DFT results

calcite-type scandium orthoborate [R-3c, No. 167]
functional: DFT (PBEsol)
remark: without LO-TO splitting
top zone-centre optical mode: 1216 cm^-1

RbGeBr₃ (rubidium germanium tribromide) [Pm-3m, No. 221], at 2 GPa
functional: DFT-LDA
remark: without LO-TO splitting
top zone-centre optical mode: 130 cm^-1